Simulation summary

As4 I1 K1 O6 in #191 by G0W0@r2SCAN -> computed excess of the least direct gap over the band gap by G0W0, before the exciton 0.52 eV
low-pressure magnesium boron nitride by G0W0@r2SCAN -> computed excess of the least direct gap over the band gap by G0W0, before the exciton 0.00 eV
aluminum selenite in #176 by G0W0@r2SCAN -> computed excess of the least direct gap over the band gap by G0W0, before the exciton 0.02 eV